According to PBEsol, substitutional Ir (Mo site) at the 1/2⟨111⟩ dislocation of edge character in Mo (Im-3m, #229) (b = 1/2⟨111⟩, line direction ⟨112⟩, slip plane (110), defect spacing of 7.7 Å along the line) (remark: the same calculation in r2SCAN missed its lab check in other metals) has a defect–dislocation interaction energy, with attraction counted as positive of 1.04 eV.

At the HSE06 ΔSCF on r²SCAN+rVV10 geometries level, a C atom (in C9H17HfN2O3; bonded to 3 H and N; one of 4 alike) of the adsorbed product of the step O-Hf(C5H5)(NMe2)2* + O3 → O-Hf(NMe2)2(C5H5O3)* (earlier: HfCp(NMe2)3 binds at O-H and loses NMe2 as HNMe2) on HfO<sub>2</sub>(-111) (monoclinic, hydroxylated, 2.3 terminal OH nm⁻² + 2.3 bridging OH nm⁻²) (areal coverage of 0.76 per square nanometer) (remark: not checked against measurements; the product may have lower forms) shows a BE(C 1s) − BE(C 1s of C bound to 3 H and one N in gas-phase HfCp(NMe2)3) of -0.67 eV.

According to r2SCAN, an O atom (bonded to 2 Ga and 1 Zn; 2.65 Å from the defect) at an O vacancy holding two H (charge 0; as two H on metals; the missing O was bonded to 3 Ga; nearest metals Ga at 1.6 Å, Ga at 2.0 Å, Ga at 2.1 Å, Ga at 3.5 Å and Ga at 3.5 Å) in amorphous Ga-Zn mixed oxide with a molar Ga-to-Zn ratio of 5:1 (remark: not checked against measurements; a learned potential made the glass; with the core hole its sign may differ) has an O 1s binding energy shift without final-state effects, relative to the O average in the defect-free film of 0.35 eV and an initial-state O 1s core-level binding energy shift relative to the same atom in the defect-free structure of 0.00 eV.

According to binary-encounter-Bethe (BEB) theory on Hartree-Fock orbitals with an ωB97M-V threshold, gaseous V(NEtMe)4 (name: tetrakis(ethylmethylamido)vanadium) (remark: not checked against measurements; Hartree-Fock's electronic state may differ from DFT's) has a total electron-impact ionization cross section at 50 eV of 41.5 Å², a total electron-impact ionization cross section at 70 eV of 44.5 Å², a total electron-impact ionization cross section at 100 eV of 43.7 Å², a total electron-impact ionization cross section at 200 eV of 35.1 Å², a total electron-impact ionization cross section at 500 eV of 20.7 Å² and a total electron-impact ionization cross section at 1000 eV of 12.6 Å².

At the LAK on r²SCAN geometries level, an O atom (bonded to 4 In; 3.95 Å from the defect) at an O vacancy (charge +2; the missing O was bonded to 1 In, 1 Ga and 2 Zn; nearest metals Zn at 1.9 Å, Ga at 2.0 Å, In at 2.0 Å, Zn at 2.7 Å and Zn at 3.7 Å) in amorphous indium gallium zinc oxide with an atomic ratio of In:Ga:Zn = 2:1:1 (remark: such values missed their lab check; a learned potential made the glass; includes a lasting rearrangement of the glass) shows a C_Q(¹⁷O) of 2.57 MHz.

At the PBEsol on r²SCAN+rVV10 geometries level, the (11-20)-plane 180° domain wall of wz-Al<sub>0.500</sub>Sc<sub>0.250</sub>Ga<sub>0.250</sub>N (armchair inversion domain boundary, single random configuration of 240 sites) (remark: not checked against measurements) shows a γ<sub>DW</sub> of 214 mJ/m² and an average Peierls-type barrier for one-step motion of a flat domain wall of 193 mJ/m².

At the harmonic transition-state theory on optB88-vdW//rev-vdW-DF2 level, the reaction CHNH2* → CNH2* + H* on Si-terminated TiSi(210) (axes b < c < a) (remark: the same calculation in rev-vdW-DF2 missed its lab check on barriers) shows a log₁₀ of the forward rate constant k<sub>f</sub> (s⁻¹) at 200 °C of 3.9, a log₁₀ of the forward rate constant k<sub>f</sub> (s⁻¹) at 300 °C of 5.6, a log₁₀ of the forward rate constant k<sub>f</sub> (s⁻¹) at 400 °C of 6.7 and a log10 of the reverse rate constant in s⁻¹ at 300 °C, per site at unit coverages of 8.3.

According to r2SCAN, an O atom (bonded to 2 In and 2 Zn; 2.66 Å from the defect) at an O vacancy (charge +2; the missing O was bonded to 1 In, 1 Ga and 2 Zn; nearest metals Zn at 2.1 Å, Zn at 2.1 Å, In at 2.4 Å, Ga at 2.6 Å and In at 3.0 Å) in amorphous indium gallium zinc oxide with an atomic ratio of In:Ga:Zn = 2:1:3 (remark: such values missed their lab check; a learned potential made the glass) has a C_Q(¹⁷O) of -2.43 MHz and a quadrupolar asymmetry of 0.67.

At the r²SCAN+rVV10 level, a bilayer of MoSSe (Se-Mo-S from the bottom) on WSe2 in AbA AcA stacking (stacking written from the bottom layer up, anion sites capitalized, lattice mismatch fully accommodated by strain) (remark: not checked against measurements) shows a ΔE relative to AbA BaB stacking of 70.41 meV per unit cell, a spacing of the atomic planes bounding the van der Waals gap of 3.849 angstrom and an electrostatic potential difference (vacuum above minus vacuum below) of -742.8 mV.

According to HSE06-D3(BJ)//r²SCAN+rVV10, the reaction Ni(OH)* + Cl* + H2O(g) → Ni(OH)2* + HCl(g) at a top Ni atom (originally bonded to 5 Cl) on NiCl<sub>2</sub>(10-14) facet (periodic surface cell, 1.44 nm² in area) (remark: not checked against measurements) has a ΔE<sub>uptake</sub> of the ligand of 0.48 eV.

According to r²SCAN+rVV10, RuCp2 adsorbed on diamond(100)-(2×1), with one H on each dimer atom (molecular adsorbate, areal density 0.99 nm⁻²) has a d<sub>min</sub>(H_ads···H_surf), nonbonded of 2.25 angstrom.

According to rev-vdW-DF2//r²SCAN+rVV10, the reaction [C6H6N]* + MoOCl4 → Cl* + [C6H6N]MoOCl3 at a full inhibitor layer of aniline (bound by aniline + OH* → C6H6N* + H2O; 4.5 per nm²) on amorphous Al<sub>2</sub>O<sub>3</sub> with 7.2 OH/nm² (1.11 nm² of surface per supercell) (remark: not checked against measurements; in the adsorbed product the ligand only bridges to the surface; one patch of a glass that a learned potential made; the slab has a lower form) has an energy of the adsorbed products relative to the separated reactants of 2.67 eV.